First-principles data

At the RPBE//rev-vdW-DF2 level, CHCHCHCCH adsorbed on Si-terminated MnP-type RhSi(011) (axes b < a < c) (remark: the same calculation in rev-vdW-DF2 missed its lab check) shows a formation energy relative to CH₄(g) and H₂(g) of 7.88 eV.

At the ωB97M-V//ωB97X-D3(BJ) level, the gas-phase ion-pair formation e⁻ + Al(MeCp)Me2 → Al(MeCp)Me⁺ + CH3⁻ + e⁻ (remark: not checked against measurements) shows a thermodynamic threshold energy at 0 K of 8.16 eV.

According to r²SCAN on HSE06 geometries, V_Y in bixbyite Y₂O₃ (charge +2, spin 3/2, on the Y site with 6 O at a mean 2.28 Å, about C2 symmetry, nucleus: O with 4 Y at 2.28 to 2.31 Å, 6.05 Å from the atom with the most spin, mean of 2 alike) (remark: the state is in doubt; the ground state is unsure; in a test radical the isotropic part was over 25% off the all-electron value) has a Fermi contact hyperfine coupling a_iso of ¹⁷O of -1.52 MHz and an axial component of the ¹⁷O hyperfine tensor, (A∥ − A_iso)/2 of -1.39 MHz.

At the transition-state theory on rev-vdW-DF2//r²SCAN+rVV10 level, H2 adsorbed on a full inhibitor layer of methanethiol (bound by MeSH + OH* → CH3S* + H2O; 4.5 per nm²) on non-crystalline Al₂O₃ with 7.2 surface OH groups per square nanometer (lateral cell area: 1.11 nm²) (remark: r2SCAN+rVV10 missed its lab check on layers' densities and losses; one patch of a glass that a learned potential made; the slab has a lower form) shows an Arrhenius activation energy E_a,des for desorption of the intact molecule, T = 250 °C of 0.01 eV, a log10 of the molecular desorption rate constant in s⁻¹ at 150 °C of 12.8, a log10 of the molecular desorption rate constant in s⁻¹ at 250 °C of 12.8, a log10 of the molecular desorption rate constant in s⁻¹ at 350 °C of 12.8 and a log10 of the molecular desorption rate constant in s⁻¹ at 450 °C of 12.8.

At the LAK on r²SCAN geometries level, an O atom (bonded to 1 In and 2 Ga; 3.71 Å from the defect) at an O vacancy holding one H (charge -1; as H on metal; the missing O was bonded to 1 In, 1 Ga and 1 Zn; nearest metals In at 1.7 Å, Zn at 1.8 Å, Ga at 2.3 Å, In at 3.7 Å and In at 4.2 Å) in low-density amorphous structure of InGaZnO₄ at 4.75 grams per cubic centimetre (remark: such values missed their lab check; a learned potential made the glass; metals trap two of the electrons, and in HSE06 such forms are almost never as stable as charge +1) shows a ¹⁷O QCC (C_Q) of 3.53 MHz.

According to DFT (r2SCAN), an O atom (bonded to 3 In and 2 Zn; to 2 In and 2 Zn without the defect; 2.80 Å from the defect) at an O vacancy holding one H (charge +1; as H on metal; the missing O was bonded to 3 In and 1 Zn; nearest metals Zn at 1.6 Å, In at 2.1 Å, In at 2.6 Å, Zn at 3.0 Å and In at 3.0 Å) in amorphous In-Ga-Zn oxide (In:Ga:Zn = 5:1:3) (remark: not checked against measurements; a learned potential made the glass; without the cell's charged background, about 0.2 eV higher per unit of positive charge; with the core hole its sign may differ) has an initial-state ΔBE(O 1s) vs. the O mean in the defect-free film of 0.42 eV and a ΔE_B(O 1s, initial state) with respect to the same site in the defect-free cell of 0.42 eV.

At the rev-vdW-DF2 level, NH3 adsorbed on bare Ni(100) (coverage 1.04 per nm², intact) (remark: the same calculation in r2SCAN+rVV10 missed its lab check) shows an adsorption energy, defined as E(adsorbate/surface) − E(surface) − E(free adsorbate) of -1.08 eV.

At the PBE0-D3(BJ)//ωB97X-D3(BJ) level, the gas-phase ion-pair formation e⁻ + HfEt(NMe2) → HfEt⁺ (rearranged) + NMe2⁻ + e⁻ (remark: not checked against measurements; the spin-orbit correction may lower a closed shell slightly too much) shows a thermodynamic threshold energy at 0 K of 9.69 eV.